Simulation summary

According to r2SCAN+U+rVV10 shifted to the HSE06 gap, Na2MnCl5 (Cmcm, No. 63) has a refractive index at 589 nm (along a) of 1.67, a refractive index at 589 nm (along b) of 1.93 and a refractive index at 589 nm (along c) of 2.02.

According to DFT (r2SCAN), Zr6RhPt (I4/mmm, No. 139) has a states at the Fermi level per eV per atom of its element (Zr 4d) of 0.78, a states at the Fermi level per eV per atom of its element (Rh 4d) of 0.33 and a states at the Fermi level per eV per atom of its element (Pt 5d) of 0.21.

According to r2SCAN+U, Ba3MnTi2O9 (P6_3mc, No. 186) has a bulk over shear modulus of 1.60, a longitudinal sound speed of 6.36 km/s, a transverse sound speed of 3.72 km/s, a mean sound speed of 4.12 km/s, a Debye temperature of 521 K and a minimum lattice thermal conductivity of 1.4 W/(m K).

According to DFT (r2SCAN), W2MnFe3 (P63/mmc) has a states at Fermi level with spin-orbit coupling of 0.75 per eV per atom and a cohesive energy with spin-orbit coupling of 5.23 eV/atom.